Simulation summary

| Crystal | Case | Theory | Remark | Result |
|---|---|---|---|---|
| glassy InGaZnO4 | reaction In-O + H2S → In-SH + H-O of one molecule with one In-O bond, averaged over 2 representative bonds | rev-vdW-DF2 on r²SCAN+rVV10 geometries | barely checked against measurements; a learned potential made the glass; probably about 0.2 eV too low, to judge by coupled cluster on molecules; the search is unsure in glasses with a metal; many such bonds gave no path; the molecule may have easier ways to react; at some sites the attacked bond doesn't fully break | energy of the transition state with respect to the separated reactants (free molecule and glass) 3.41 eV |
| α-quartz SiO2(0001) surface with 9.7 geminal OH groups per nm² | etch step (*O)2SiCl2 + HCl(g) + H2O(g) → (*O)SiCl3 + *OH + H2O(g) (HCl breaking the Si-O back bond, with H2O as the proton's relay), 1.44 nm² supercell | RPBE//r²SCAN+rVV10 | r2SCAN+rVV10 missed its lab check on barriers; a lower path may exist | transition-state energy relative to the separated reactants 2.42 eV; Ea,rev (from adsorbed products) 1.78 eV |
| H-free amorphous silicon oxycarbide with 9 at.% C (Si42C10O64 model) | reaction Si-C + HCl → Si-Cl + H-C of one molecule with one Si-C bond, one low-product-energy Si–C bond of 1.88 Å, attacked Si with 3 O and 1 C neighbours, leaving C with 4 Si neighbours, bond angles of 108°, 110° and 128° to it at the leaving C | PBE0-D3(BJ) on r²SCAN+rVV10 geometries | barely checked against measurements; the glass is a bond-switching model; other bonds change too; probably about 0.2 eV too low, to judge by coupled cluster on molecules; the highest of 2 saddles | energy of the transition state with respect to the separated reactants (free molecule and glass) 2.90 eV; reaction barrier measured from the molecule's most stable state beside the bond 3.34 eV |
| CH2-bridged OSG (SiCOH) with CH2 at 25% of the bridging sites (modeled as Si32C16O48H32) | reaction Si-O + H2S → Si-SH + H-O of one molecule with one Si-O bond, min. found across such bonds | PBE0-D3(BJ) on r²SCAN+rVV10 geometries | barely checked against measurements; the glass is a bond-switching model; probably about 0.2 eV too low, to judge by coupled cluster on molecules | energy of the transition state with respect to the separated reactants (free molecule and glass) 1.41 eV |
| glassy TeO2 | reaction Te-O + NH3 → Te-NH2 + H-O of one molecule with one Te-O bond, representative scissile bond of 2.03 Å, attacked Te center 4-fold coordinated by O, departing O 2-fold by Te with a bond angle of 123° | PBE0-D3(BJ) on r²SCAN+rVV10 geometries | barely checked against measurements; a learned potential made the glass; probably about 0.2 eV too low, to judge by coupled cluster on molecules; the attacked bond doesn't fully break | energy of the transition state with respect to the separated reactants (free molecule and glass) 1.99 eV |
| θ-phase TaN(0001) with one monolayer of NH occupying the lattice sites of the next N layer | reaction N-Ta(NtBu)(NEt2)2* + NH2 → N-Ta(NtBu)(NEt2)(NEtCHMe)* + NH3 (hydrogen abstraction by a radical; following N-H* + Ta(NtBu)(NEt2)3 → N-Ta(NtBu)(NEt2)2* + HNEt2; the grafted Ta is bonded to one N of the surface), surface cell area 0.89 nm² | RPBE//r²SCAN+rVV10 | not checked against measurements; a structure isn't fully relaxed; its electronic state is in doubt | transition-state energy relative to the separated reactants -0.04 eV |
| borosilicate glass (Si30B8O72 model, Si:B = 15:4) | reaction Si-O + HCl → Si-Cl + H-O of one molecule with one Si-O bond, averaged over 3 representative bonds | PBE0-D3(BJ) on r²SCAN+rVV10 geometries | barely checked against measurements; the glass is a bond-switching model; probably about 0.2 eV too low, to judge by coupled cluster on molecules | energy of the transition state with respect to the separated reactants (free molecule and glass) 1.55 eV; reaction barrier measured from the molecule's most stable state beside the bond 1.62 eV |
| Ge(111) with one H on each top Ge atom | etch step (*Ge)2GeCl2 + Cl(g) → (*Ge)GeCl3 + *Ge• (Cl• breaking the Ge-Ge back bond; once the site has reacted with 1 HCl), surface unit cell of 1.25 nm² | rev-vdW-DF2//r²SCAN+rVV10 | r2SCAN+rVV10 missed its lab check on barriers; a barrierless path may exist; its electronic state is in doubt; semilocal DFT tends to lower or remove radicals' barriers; without the halogen atom's spin-orbit coupling | transition-state energy relative to the separated reactants -1.95 eV |
| glassy Nb2O5 | reaction Nb-O + H2 → Nb-H + H-O of one molecule with one Nb-O bond, one bond selected for low TS and product energies, r = 1.88 Å, CN(attacked Nb) = 5 O, CN(leaving O) = 2 Nb, angle at the leaving atom 99° | PBE0-D3(BJ) on r²SCAN+rVV10 geometries | barely checked against measurements; a learned potential made the glass; probably about 0.2 eV too low, to judge by coupled cluster on molecules; the search is unsure in glasses with a metal; reducing the cations instead may be far more favourable; the attacked bond doesn't fully break | energy of the transition state with respect to the separated reactants (free molecule and glass) 0.92 eV; reaction barrier measured from the molecule's most stable state beside the bond 0.54 eV |
| otherwise H-terminated InN(0001) | reaction AlCH3(g) + NH2* → NH(AlH(CH3))* (insertion in a surface bond) at a surface In atom, 0.75 ML H coverage, H on an adjacent In, 1.30 nm² surface cell | rev-vdW-DF2//r²SCAN+rVV10 | not checked against measurements; the path was followed in a higher electronic state; the surface rearranged as it relaxed | transition-state energy relative to the separated reactants -2.06 eV; reverse activation energy from an intermediate 0.65 eV |
| hydrogenated a-SiC containing 42 atom % H (Si40C44H60 supercell) | reaction Si-H + H2S → Si-SH + H2 of one molecule with one Si-H bond, at one 1.5 Å Si–H bond selected for a low transition-state energy, attacked Si coordinated by 1 H and 3 C, leaving H by 1 Si | rev-vdW-DF2 on r²SCAN+rVV10 geometries | barely checked against measurements; the glass is a bond-switching model; probably about 0.2 eV too low, to judge by coupled cluster on molecules | energy of the transition state with respect to the separated reactants (free molecule and glass) 1.42 eV; reaction barrier measured from the molecule's most stable state beside the bond 1.41 eV |
| glassy La2Si2O7 | reaction Si-O + CH3OH → Si-OCH3 + H-O of one molecule with one Si-O bond, at one 1.63 Å bond picked for a low transition state and for a low product, with the attacked Si bonded to 4 O, and the leaving O to 1 Si and 2 La at angles of 100° and 130° to the bond | r²SCAN+rVV10 | barely checked against measurements; a learned potential made the glass; other bonds change too; probably about 0.2 eV too low, to judge by coupled cluster on molecules; the search is unsure in glasses with a metal; the highest of 2 saddles; includes a lasting rearrangement of the glass | energy of the transition state with respect to the separated reactants (free molecule and glass) -0.04 eV |
| glassy HfAl2O5 | reaction Hf-O + H2 → Hf-H + H-O of one molecule with one Hf-O bond, 2.07 Å bond (low-product choice), Hf attacked with 7 O neighbours, leaving O with 2 Al and 1 Hf neighbours at 103° and 104° to the bond | rev-vdW-DF2 on r²SCAN+rVV10 geometries | barely checked against measurements; a learned potential made the glass; probably about 0.2 eV too low, to judge by coupled cluster on molecules; the search is unsure in glasses with a metal; the attacked bond doesn't fully break; a higher saddle may lie on the way | energy of the transition state with respect to the separated reactants (free molecule and glass) 1.66 eV; reaction barrier measured from the molecule's most stable state beside the bond 0.98 eV |
| amorphous Si2N2O | reaction Si-N + CH3OH → Si-OCH3 + H-N of one molecule with one Si-N bond, at one 1.69 Å bond picked as typical, with the attacked Si bonded to 1 O and 3 N, and the leaving N to 3 Si at angles of 90° and 156° to the bond | rev-vdW-DF2 on r²SCAN+rVV10 geometries | barely checked against measurements; a learned potential made the glass; probably about 0.2 eV too low, to judge by coupled cluster on molecules; the attacked bond doesn't fully break | energy of the transition state with respect to the separated reactants (free molecule and glass) 3.31 eV |
| glassy GeS2 | reaction S-S + HCl → S-Cl + H-S of one molecule with one S-S bond, averaged over 2 representative bonds | r²SCAN+rVV10 | barely checked against measurements; a learned potential made the glass; probably about 0.2 eV too low, to judge by coupled cluster on molecules; many such bonds gave no path; the molecule may have easier ways to react | energy of the transition state with respect to the separated reactants (free molecule and glass) 1.49 eV; reaction barrier measured from the molecule's most stable state beside the bond 1.72 eV |
| glassy GeSe2 | reaction Se-Se + H2 → Se-H + H-Se of one molecule with one Se-Se bond, typical single bond, r = 2.35 Å, attacked Se (1 Se, 1 Ge), leaving Se (1 Se, 1 Ge, 94° to the bond) | r²SCAN+rVV10 | barely checked against measurements; a learned potential made the glass; other bonds change too; probably about 0.2 eV too low, to judge by coupled cluster on molecules | energy of the transition state with respect to the separated reactants (free molecule and glass) 1.59 eV; reaction barrier measured from the molecule's most stable state beside the bond 1.71 eV |
| glassy HfSiO4 | reaction Si-O + HCl → Si-Cl + H-O of one molecule with one Si-O bond, representative scissile bond of 1.62 Å, attacked Si center 4-fold coordinated by O, departing O 2-fold by Si with a bond angle of 138° | r²SCAN+rVV10 | barely checked against measurements; a learned potential made the glass; other bonds change too; probably about 0.2 eV too low, to judge by coupled cluster on molecules; the search is unsure in glasses with a metal; the attacked bond doesn't fully break | energy of the transition state with respect to the separated reactants (free molecule and glass) 1.72 eV |
| amorphous SiOCN with 11% H (modelled as Si40O40N18C10H14) | reaction Si-O + HBr → Si-Br + H-O of one molecule with one Si-O bond, at one 1.67 Å bond picked for a low product, with the attacked Si bonded to 3 O and 1 C, and the leaving O to 2 Si at an angle of 153° to the bond | r²SCAN+rVV10 | barely checked against measurements; the glass is a bond-switching model; probably about 0.2 eV too low, to judge by coupled cluster on molecules | energy of the transition state with respect to the separated reactants (free molecule and glass) 1.01 eV; reaction barrier measured from the molecule's most stable state beside the bond 1.59 eV |
| glassy SnO2 | reaction Sn-O + H2 → Sn-H + H-O of one molecule with one Sn-O bond, one bond selected for low TS and product energies, r = 1.93 Å, CN(attacked Sn) = 5 O, CN(leaving O) = 2 Sn, angle at the leaving atom 128° | r²SCAN+rVV10 | barely checked against measurements; a learned potential made the glass; probably about 0.2 eV too low, to judge by coupled cluster on molecules; the search is unsure in glasses with a metal; reducing the cations instead may be far more favourable; the attacked bond doesn't fully break | energy of the transition state with respect to the separated reactants (free molecule and glass) 0.57 eV; reaction barrier measured from the molecule's most stable state beside the bond 0.22 eV |
| organosilicate glass (SiCOH) with one methyl group to three Si (modelled as Si30C10O55H30) | reaction Si-CH3 + H2S → Si-SH + CH4 of one molecule with one Si-CH3 bond, mean over 3 typical bonds | r²SCAN+rVV10 | barely checked against measurements; the glass is a bond-switching model; probably about 0.2 eV too low, to judge by coupled cluster on molecules; at some sites the saddle has a second imaginary mode | energy of the transition state with respect to the separated reactants (free molecule and glass) 2.34 eV; reaction barrier measured from the molecule's most stable state beside the bond 2.74 eV |
| hydrogenated amorphous silicon carbonitride (SiCN:H) with 21% H (modelled as Si46N32C26H28) | reaction Si-N + H2 → Si-H + H-N of one molecule with one Si-N bond, at one 1.84 Å bond picked for a low product, with the attacked Si bonded to 1 N and 3 C, and the leaving N to 3 Si at angles of 84° and 132° to the bond | r²SCAN on r²SCAN+rVV10 geometries | barely checked against measurements; the glass is a bond-switching model; this glass's gap and easiest reactions may be those of defects; probably about 0.2 eV too low, to judge by coupled cluster on molecules | energy of the transition state with respect to the separated reactants (free molecule and glass) 1.36 eV; reaction barrier measured from the molecule's most stable state beside the bond 1.33 eV |
| glassy In2O3 | reaction In-O + NH3 → In-NH2 + H-O of one molecule with one In-O bond, single 2.1 Å bond chosen for low ETS, 5 O around the attacked In and 4 In around the leaving O, whose other bonds make 109°, 122° and 123° with this one | rev-vdW-DF2 on r²SCAN+rVV10 geometries | barely checked against measurements; a learned potential made the glass; other bonds change too; probably about 0.2 eV too low, to judge by coupled cluster on molecules; the search is unsure in glasses with a metal; leaves out any barrier to the bond's final parting; includes a lasting rearrangement of the glass | energy of the transition state with respect to the separated reactants (free molecule and glass) 1.20 eV |
| glassy Hf2Si2O5N2 | reaction Hf-N + H2 → Hf-H + H-N of one molecule with one Hf-N bond, averaged over 3 representative bonds | r²SCAN+rVV10 | barely checked against measurements; a learned potential made the glass; probably about 0.2 eV too low, to judge by coupled cluster on molecules; the search is unsure in glasses with a metal; at some sites the attacked bond doesn't fully break; at some sites the product is barely a minimum; at some sites a higher saddle may lie on the way; at some sites it includes a lasting rearrangement of the glass | energy of the transition state with respect to the separated reactants (free molecule and glass) 2.03 eV |
| amorphous Si40O70 cell representing SiOₓ at x = 1.75 | reaction Si-O + HCl → Si-Cl + H-O of one molecule with one Si-O bond, at one 1.64 Å bond picked for a low product, with the attacked Si bonded to 3 O and 1 Si, and the leaving O to 2 Si at an angle of 139° to the bond | rev-vdW-DF2 on r²SCAN+rVV10 geometries | barely checked against measurements; the glass is a bond-switching model; probably about 0.2 eV too low, to judge by coupled cluster on molecules | energy of the transition state with respect to the separated reactants (free molecule and glass) 1.20 eV; reaction barrier measured from the molecule's most stable state beside the bond 0.47 eV |
| glassy TiSi2O6 | reaction Ti-O + NH3 → Ti-NH2 + H-O of one molecule with one Ti-O bond, attack on the Ti of one TiO6 unit, at a 2.18 Å bond selected for a low-lying product, leaving O shared by 3 Ti at 92° and 98° to that bond | r²SCAN+rVV10 | barely checked against measurements; a learned potential made the glass; other bonds change too; probably about 0.2 eV too low, to judge by coupled cluster on molecules; the search is unsure in glasses with a metal | energy of the transition state with respect to the separated reactants (free molecule and glass) 0.13 eV |
| glassy ZnSnO3 | reaction Zn-O + H2 → Zn-H + H-O of one molecule with one Zn-O bond, for one 2.07 Å Zn–O bond chosen for a low-energy transition state, attacked Zn bonded to 4 O, leaving O bonded to 3 Zn and 1 Sn at 97°, 111° and 125° to that bond | r²SCAN on r²SCAN+rVV10 geometries | barely checked against measurements; a learned potential made the glass; probably about 0.2 eV too low, to judge by coupled cluster on molecules; the search is unsure in glasses with a metal; reducing the cations instead may be far more favourable; includes a lasting rearrangement of the glass | energy of the transition state with respect to the separated reactants (free molecule and glass) 0.89 eV |
| hydrogenated amorphous silicon, with 10% H (modelled as H12Si108) | reaction Si-H + H2S → Si-SH + H2 of one molecule with one Si-H bond, at one 1.49 Å bond picked for a low transition state, with the attacked Si bonded to 1 H and 3 Si, and the leaving H to 1 Si | r²SCAN+rVV10 | barely checked against measurements; a learned potential made the glass; other bonds change too; some cells of the glass have a lower form; probably about 0.2 eV too low, to judge by coupled cluster on molecules | energy of the transition state with respect to the separated reactants (free molecule and glass) 1.24 eV |
| amorphous silicon nitride with excess silicon and 13 at.% incorporated H (SiN:H, simulated as Si52N56H16) | reaction Si-Si + NH3 → Si-NH2 + H-Si of one molecule with one Si-Si bond, averaged over 3 representative bonds | PBE0-D3(BJ) on r²SCAN+rVV10 geometries | barely checked against measurements; the glass is a bond-switching model; probably about 0.2 eV too low, to judge by coupled cluster on molecules; many such bonds gave no path; at some sites a higher saddle may lie on the way | energy of the transition state with respect to the separated reactants (free molecule and glass) 2.34 eV |
| glassy GeSe | reaction Ge-Ge + HCl → Ge-Cl + H-Ge of one molecule with one Ge-Ge bond, min. found across such bonds | rev-vdW-DF2 on r²SCAN+rVV10 geometries | barely checked against measurements; a learned potential made the glass; probably about 0.2 eV too low, to judge by coupled cluster on molecules; the molecule may have easier ways to react; the attacked bond doesn't fully break | energy of the transition state with respect to the separated reactants (free molecule and glass) 0.83 eV |
| BPSG with an atomic ratio B:P:Si = 3:2:14 (modeled as Si28B6P4O75) | reaction Si-O + H2S → Si-SH + H-O of one molecule with one Si-O bond, representative scissile bond of 1.62 Å, attacked Si center 4-fold coordinated by O, departing O 2-fold by Si with a bond angle of 136° | r²SCAN on r²SCAN+rVV10 geometries | barely checked against measurements; the glass is a bond-switching model; probably about 0.2 eV too low, to judge by coupled cluster on molecules | energy of the transition state with respect to the separated reactants (free molecule and glass) 2.62 eV; reaction barrier measured from the molecule's most stable state beside the bond 1.77 eV |
| SiO2 glass with six Si atoms per OH group (represented by Si36O75H6) | reaction Si-OH + H2S → Si-SH + H2O of one molecule with one Si-OH bond, one representative site: d(Si–O) = 1.61 Å, ∠Si–O–H = 120°, attacked Si neighbors 4 O, leaving O neighbors 1 H + 1 Si | rev-vdW-DF2 on r²SCAN+rVV10 geometries | barely checked against measurements; the glass is a bond-switching model; probably about 0.2 eV too low, to judge by coupled cluster on molecules | energy of the transition state with respect to the separated reactants (free molecule and glass) 1.42 eV; reaction barrier measured from the molecule's most stable state beside the bond 1.85 eV |
| glassy Al3O3N | reaction Al-O + H2 → Al-H + H-O of one molecule with one Al-O bond, averaged over 2 representative bonds | r²SCAN+rVV10 | barely checked against measurements; a learned potential made the glass; probably about 0.2 eV too low, to judge by coupled cluster on molecules; the search is unsure in glasses with a metal; the molecule may have easier ways to react; at some sites the attacked bond doesn't fully break | energy of the transition state with respect to the separated reactants (free molecule and glass) 2.51 eV |